{"formula": "tetragonal PbSr₄S₅", "sg": "I4/m, #87", "xc": "GGA-PBEsol", "lowest Γ-point phonon frequency excluding acoustic modes (imaginary reported as negative) [cm-1]": 51.93, "one-third of the trace of the high-frequency dielectric tensor": 6.112, "zero-frequency electronic refractive index (directional average)": 2.472, "linear birefringence (e-ray index minus o-ray index)": 0.233}